* hydroxylated (1̄11) surface of monoclinic ZrO₂ with 4.5 bridging OH groups per nm², surface Zr atom (bonded to 6 O, and to F of the adsorbate; 1.6 Å below the adsorbate-free surface's top heavy atom) beside intact adsorbed CHF3, surface coverage 0.75 nm⁻²: PBEsol ΔSCF on r2SCAN+rVV10 geometries (remark: its lab check passed, but had no case like this; its calibration, in a metal, may not carry over; less sure for a transition metal in a compound) Zr 3d5/2 core-level binding energy (CLBE, from the surface's pre-adsorption vacuum level, aligned to one measured peak) 185.63 eV